Calculated properties

Calculations on Zr3Ni7As4 in C2/m with r2SCAN yield an optical dielectric constant (real part, 633 nm) of 5.0 and an optical dielectric constant (imaginary part, 633 nm) of 21.
Calculations on Sr6AgIn5 in No. 65 with r2SCAN yield an optical dielectric constant (real part, 633 nm) of -6.8 and an optical dielectric constant (imaginary part, 633 nm) of 12.
Calculations on Mg4In2Bi in No. 63 with r2SCAN yield an optical dielectric constant (real part, 633 nm) of -11 and an optical dielectric constant (imaginary part, 633 nm) of 29.
Calculations on Nb4Zn5 in I4/mmm with r2SCAN yield an optical dielectric constant (real part, 633 nm) of 4.9 and an optical dielectric constant (imaginary part, 633 nm) of 19.
Calculations on Bi4InSe7 in P-3m1 with r2SCAN+rVV10 yield an optical dielectric constant (real part, 633 nm) of 17 and an optical dielectric constant (imaginary part, 633 nm) of 13.
With r2SCAN, we obtain for PtAl2 (platinum dialuminide) in No. 62 an optical dielectric constant (real part, 633 nm) of -0.75 and an optical dielectric constant (imaginary part, 633 nm) of 15.
Calculations on Sr2PdAuAs2 in P-6m2 with r2SCAN yield an optical dielectric constant (real part, 633 nm) of 8.1 and an optical dielectric constant (imaginary part, 633 nm) of 6.4.
Calculations on WNiRh2 in I4/mmm with r2SCAN yield an optical dielectric constant (real part, 633 nm) of 7.3 and an optical dielectric constant (imaginary part, 633 nm) of 35.
With r2SCAN, we obtain for Mg6ZnGa5 in No. 65 an optical dielectric constant (real part, 633 nm) of -13 and an optical dielectric constant (imaginary part, 633 nm) of 13.
With r2SCAN, we obtain for Zr3InN in No. 12 an optical dielectric constant (real part, 633 nm) of 3.7 and an optical dielectric constant (imaginary part, 633 nm) of 21.
Calculations on YRuPdSi2 in No. 119 with r2SCAN yield an optical dielectric constant (real part, 633 nm) of -7.1 and an optical dielectric constant (imaginary part, 633 nm) of 21.
With r2SCAN, we obtain for Sc2Mg3Ag4 in No. 164 an optical dielectric constant (real part, 633 nm) of -7.1 and an optical dielectric constant (imaginary part, 633 nm) of 9.7.